Computed values

scheelite SrWO$_{4}$, -4.5% (001) biaxial strain, out-of-plane dimension fixed by r2SCAN meta-GGA (remark: doubtful) -> mean electron effective mass 3.37 m_e
RbCuH2O2 (C2), on the lattice of KCuH2O2 by DFT (PBEsol) -> mean electron effective mass 0.77 m_e
CuTe2I (P21/c) by PBE+D3(BJ) (remark: doubtful: it relaxed to a cell whose proportions differ from the given one's by over 8%) -> mean electron effective mass 0.47 m_e
Ba$_{2}$SrZr$_{3}$O$_{9}$ (Cmmm) by DFT (PBEsol) -> mean electron effective mass 0.49 m_e
ordered WS$_{1.75}$Se$_{0.25}$ (Cm) by r2SCAN+rVV10 (remark: doubtful) -> mean electron effective mass 0.48 m_e
zinc-blende Si$_{0.5}$Ge$_{0.5}$ by DFT (PBEsol) -> mean electron effective mass 0.27 m_e
In$_{3}$P$_{2}$As (P3m1) by rSCAN -> mean electron effective mass 0.05 m_e
cubic CsPbBr$_{3}$, +1.5% (001) biaxial strain, out-of-plane dimension fixed by DFT-LDA -> mean electron effective mass 0.18 m_e
Pb3ZrTi2O9 (Pm), +0.75% biaxial strain in the (001) plane by revPBE (remark: doubtful) -> mean electron effective mass 0.99 m_e
cubic perovskite CsCaF$_{3}$ by WC -> mean electron effective mass 0.44 m_e
ZrHfTi2O8 (P-1), +2% biaxial strain in the (001) plane by DFT (PBE) (remark: doubtful) -> mean electron effective mass 1.12 m_e
B$_{3}$N$_{2}$P (Cm) by mBJ -> mean electron effective mass 0.51 m_e